## monoclinic hafnia in P2_1/c, S-on-O substitution neighboring a Ca-on-Hf substitution, charge state +2, at the O site coordinated by 3 Hf at 2.04–2.14 Å
r2SCAN results
Bader charge of O (mean over 2 atoms 3.2 Å from the defect's centre): -1.32 e
Bader charge of Hf (one atom 3.3 Å from the defect's centre): 2.58 e
Bader charge of O (one atom 3.4 Å from the defect's centre): -1.32 e
Bader charge of Hf (one atom 3.4 Å from the defect's centre): 2.59 e
Bader charge of O (one atom 3.5 Å from the defect's centre): -1.36 e
Bader charge of Hf (one atom 3.8 Å from the defect's centre): 2.60 e